First-principles data

With r²SCAN, we obtain for glassy Si-Sr-O (cation ratio Si:Sr = 92:8) (remark: a learned potential made the glass) a formation energy of -2.938 eV/atom.